[GGA-PBEsol] C2N2Ti3V in No. 12: volume = 9.3 Å³ per atom